Calculated properties

## VSnO4 (Cmmm), start: r²SCAN
spin-polarised G0W0 from r2SCAN results
energy separation from the CBM up to the lowest empty d state in one-shot GW on r2SCAN: 0.00 eV

## FeSrTeO6 (C2), start: r²SCAN
spin-polarised G0W0 from r2SCAN results
energy separation from the CBM up to the lowest empty d state in one-shot GW on r2SCAN: 0.00 eV

## alpha-oxovanadium(IV) sulfate (P4/n), start: r²SCAN
spin-polarised G0W0 from r2SCAN results
energy separation from the CBM up to the lowest empty d state in one-shot GW on r2SCAN: 0.00 eV

## ferberite (ferrous tungstate), start: r²SCAN
spin-polarised G0W0 from r2SCAN results
energy separation from the CBM up to the lowest empty d state in one-shot GW on r2SCAN: 0.00 eV

## Fe4MnZnO8 (F-43m), start: r²SCAN
spin-polarised G0W0 from r2SCAN results
energy separation from the CBM up to the lowest empty d state in one-shot GW on r2SCAN: 0.00 eV

## RuLaCa2O6 (Pc), start: r²SCAN
spin-polarised G0W0 from r2SCAN results
energy separation from the CBM up to the lowest empty d state in one-shot GW on r2SCAN: 0.00 eV